DFT results

diamond cubic elemental silicon (Fd3̄m, #227), C–N complex (C_Si–Nᵢ), most stable configuration of each charge state / HSE06 / ΔE^f (q = +1, EF = Ev, hydrostatic, ΔV/V0 = -1.5%): -174 meV / ΔE^f (q = +1, EF = Ev, hydrostatic, ΔV/V0 = +1.5%): 168 meV / formation energy relative to the unstrained crystal at -2% biaxial strain in the (001) plane, most stable orientation, defect charge +1, Fermi energy at the valence band edge: -591 meV / formation energy relative to the unstrained crystal at +2% biaxial strain in the (001) plane, most stable orientation, defect charge +1, Fermi energy at the valence band edge: 248 meV / formation energy at -1% strain under [110] uniaxial stress relative to the unstrained crystal, charge state +1, energetically most favourable orientation, Fermi level at the valence band maximum: -153 meV / formation energy at +1% strain under [110] uniaxial stress relative to the unstrained crystal, charge state +1, energetically most favourable orientation, Fermi level at the valence band maximum: 47 meV
reduced-density amorphous InGaZnO₄ (ρ = 5.24 g cm⁻³), Ga atom (bonded to 4 O; 3.34 Å from the defect) at an O vacancy holding one H (charge +1; as H on metal; the missing O was bonded to 2 Ga and 1 Zn; nearest metals Ga at 1.7 Å, Zn at 1.8 Å, Ga at 2.8 Å, Zn at 3.4 Å and Ga at 3.7 Å) / r2SCAN (remark: such values missed their lab check; a learned potential made the glass; the structure isn't a minimum in HSE06; includes a lasting rearrangement of the glass) / ⁷¹Ga quadrupolar coupling constant C_Q: 10.8 MHz / asymmetry parameter η of the electric field gradient tensor: 0.58
oxidative attack of aqueous HO₂⁻ on the Ge–Si bond of the Ge(SiH₃)(OH)₂–SiH₃ cluster model of SiGe, stepwise oxidation mechanism, 2 additional explicit waters, etchant concentration 1 mol/L / r2SCAN-D4/SMD//B3LYP-D4 (remark: this method missed its lab check; another path, with a much lower barrier, may be taken instead; ωB97M-V's barriers for Ge and SiGe are far above those from measured etch rates) / Gibbs free energy barrier at 25 °C (largest rise from the reactants or any preceding minimum): 30.0 kJ mol⁻¹ / log10 of the reaction rate per bond in 1/s from the Eyring equation at 25 °C with 1 M etchant: 7.5
amorphous SiO₂ with a free OH density of 1.4 nm⁻², etch step (*O)SiF3 + HF(g) → *OH + SiF4(g) (HF breaking the last Si-O back bond; once the site has reacted with 2 HF), at the Si atom initially coordinated to three F at 1.56, 1.57 and 1.58 Å and one O at 1.59 Å, breaking the 1.59 Å bond, 1.45 nm² supercell / r2SCAN+rVV10 (remark: one patch of a glass that a learned potential made; one site of one small amorphous model; the surface is metastable, as it has a lower form) / calculated HOMO–LUMO gap of the thin slab before the step, including surface states: 5.92 eV / calculated post-step slab gap (thin slab, incl. surface states, free of gaseous products): 6.00 eV
the reaction Mo((CH3)3CN)2(N(CH3)2)2* → Mo((CH3)3CN)2(N(CH3)2)* + N(CH3)2* on Mo(111) / rev-vdW-DF2 / TS Mo···N distance (bond cleavage): 2.62 angstrom / imaginary frequency of the transition state (magnitude, rigid slab): 91 1/cm / net Bader charge of the adsorbate at the transition state: -2.05 e / ZPE difference between transition state and initial state: 0.04 eV
InGaZnO4 (R3m) with Si on 4% of the In sites (4.9×10²⁰ cm⁻³), crystal with Ga and Zn in separate layers, periodic array of neutral dopants, at the undoped r2SCAN lattice, no spin-orbit coupling / r2SCAN (remark: the same calculation in HSE06 missed its lab check) / Fermi level position above the VBM: 2.485 eV / increase in the optical absorption threshold energy: 0.743 eV / optical effective mass of the conduction electrons: 0.358 m₀ / Drude plasma frequency: 1.38 eV
amorphous In-Zn oxide (In:Zn = 1:3), O atom (neighbours Zn at 1.95 Å (which has 4 O), Zn at 2.12 Å (4 O), In at 2.13 Å (5 O), In at 2.15 Å (5 O)), defect-free, quenched sample 3, 1 eV broadening, energy scale calibrated to ZnO's measured peak / r2SCAN with a full core hole (remark: such values missed their lab check; a learned potential made the glass) / O K-edge absorption threshold (taken at a cross-section of 0.25 Mb): 531.68 eV / centroid energy of the O K-edge absorption spectrum between 528 and 548 eV: 538.54 eV / 1st peak energy in O K-XANES (of 3 peaks): 533.3 eV / energy of the 2nd of 3 peaks in the O K-edge XANES: 535.0 eV / O K-edge photoabsorption peak location (no. 3 of 3): 537.3 eV
isolated neutral Cd–In atom pair, lowest-energy state found, ratio of the interatomic potential to the unscreened nuclear repulsion / scalar-relativistic r2SCAN (remark: not checked against measurements) / screening function χ at an internuclear separation of 2.4 Å: 1.82e-05 / screening function χ at an internuclear separation of 2.6 Å: -1.59e-05 / screening function χ at an internuclear separation of 2.8 Å: -3.04e-05
Au interstitial in a-As₂Se₃, EF at midgap / DD-PBE0 on r2SCAN geometries (remark: the same calculation in r2SCAN missed its lab check; a learned potential made the glass; no lower charge was tried; the guest binds to a flaw of the glass in some cells) / thermodynamically stable charge state: -1 e
In dangling bond (backed by two As and one O) with added H near the interface of HfO2 on In-terminated InAs(001), d = 0.2 Å into InAs, measured from interface 1 (HfO₂ on the upper, cation-terminated (001) face of InAs) / HSE06 (remark: one site in one model; a lower structure may be missing; not checked against measurements) / passivation energy referenced to molecular H₂ (negative = exothermic, EF at mid-gap of InAs): 0.57 eV
A-lanthanum sesquioxide, F–vacancy complex (F_O–V_La), -2 charge state, on the oxygen site with 4 lanthanum neighbors between 2.37 and 2.45 Å / r2SCAN (remark: such values missed their lab check) / defect-induced change in the 1s binding energy of one oxygen atom 2.9 Å from the center of the defect (initial-state model, relative to the perfect crystal): -0.46 eV / defect-induced change in the 1s binding energy of one oxygen atom 3.0 Å from the center of the defect (initial-state model, relative to the perfect crystal): -0.46 eV / ΔEB(O 1s) relative to the perfect crystal (initial state, mean of 2 atoms 3.1 Å from the defect centre): -0.56 eV / defect-induced change in the 1s binding energy of one oxygen atom 3.2 Å from the center of the defect (initial-state model, relative to the perfect crystal): -0.48 eV / ΔEB(O 1s) relative to the perfect crystal (initial state, mean of 2 atoms 3.6 Å from the defect centre): -0.15 eV / defect-induced change in the 1s binding energy of one oxygen atom 3.8 Å from the center of the defect (initial-state model, relative to the perfect crystal): -0.11 eV
gaseous NF2Br, name: bromodifluoroamine / ωB97M-V//ωB97X-D3(BJ) / N 2p contribution to the orbital occupied by the extra electron in the fragmented anion: 76 % / F 2p contribution to the orbital occupied by the extra electron in the fragmented anion: 21 % / root-mean-square radius of the orbital occupied by the excess electron in the dissociated anion: 1.0 angstrom